First-principles data

| Formula | Space group | Functional | Remark | Result |
|---|---|---|---|---|
| monoclinic CuVO(SeO3)2 | #14 | r²SCAN+rVV10 | - | mean spins with what they induce (Cu) 1 μB; mean spins with what they induce (V) 1 μB |
| manganese dicyanamide (MnC4N6) | - | DFT (r2SCAN) | - | mean spins with what they induce (Mn) 5 μB |
| tetragonal Pd2RhO6 | #136 | DFT (r2SCAN) | - | mean spins with what they induce (Rh) 1.62 μB |
| rhombohedral Sr3SbO6 | #148 | DFT (r2SCAN) | - | mean spins with what they induce (O) 0.17 μB |
| tetragonal K3ReClF6 | #127 | DFT (r2SCAN) | - | mean spins with what they induce (Re) 3 μB |
| monoclinic MnInTiTe3 | #11 | DFT (r2SCAN) | With all its spins parallel, the crystal lies 31 meV per spin above this order in r2SCAN+rVV10, which is far less than in the model. So its spins don't follow the model, and none of these values can be relied on | mean spins with what they induce (Mn) 4.49 μB; mean spins with what they induce (Ti) 0.77 μB |
| cubic MoMn2 | #227 | DFT (r2SCAN) | With all its spins parallel, the crystal lies 190 meV per spin above this order in r2SCAN, which is far less than in the model. So its spins don't follow the model, and none of these values can be relied on | mean spins with what they induce (Mn) 2.81 μB |
| monoclinic VP4O12 | #15 | r²SCAN+U | - | mean spins with what they induce (V) 1 μB |
| NaTiVF6 | C2/c | r²SCAN+U | - | mean spins with what they induce (Ti) 1 μB; mean spins with what they induce (V) 3 μB |
| orthorhombic Mg3NiO4 | #65 | r²SCAN+U | - | mean spins with what they induce (Ni) 2 μB |
| trigonal Eu2ZnVO2Se2 | #156 | r²SCAN+U | - | mean spins with what they induce (V) 2.95 μB |
| cubic EuRuCdH6 | #216 | r²SCAN+U | - | mean spins with what they induce (Eu) 7 μB |
| FrVI3 | P63/mmc | r²SCAN+U+rVV10 | - | mean spins with what they induce (V) 3 μB |
| orthorhombic Rb3PtO2 | #58 | r²SCAN+rVV10 | - | mean spins with what they induce (Pt) 1 μB |
| cubic RbEuIrH6 | #216 | r²SCAN+U | - | mean spins with what they induce (Eu) 7 μB |
| monoclinic KIrF5 | #15 | DFT (r2SCAN) | - | mean spins with what they induce (Ir) 1 μB |
| trigonal Cr3SeBr7 | #156 | r²SCAN+U+rVV10 | - | mean spins with what they induce (Cr) 3 μB |
| monoclinic BiCd2FeO6 | #14 | DFT (r2SCAN) | - | mean spins with what they induce (Fe) 4.87 μB |
| CrGe2F6 | C2/c | r²SCAN+U+rVV10 | - | mean spins with what they induce (Cr) 4 μB |
| trigonal NaTlMoBr6 | #163 | r²SCAN+U+rVV10 | - | mean spins with what they induce (Mo) 2 μB |
| orthorhombic BiMnSe2Br | #62 | DFT (r2SCAN) | - | mean spins with what they induce (Mn) 4.94 μB |
| rhombohedral KNiPO4 | #148 | r²SCAN+U | - | mean spins with what they induce (Ni) 2 μB |
| MnGaMoO6 | P42nm | r²SCAN+U | - | mean spins with what they induce (Mn) 3 μB; mean spins with what they induce (Mo) 1 μB |
| orthorhombic SrRh | #62 | DFT (r2SCAN) | - | mean spins with what they induce (Rh) 0.22 μB |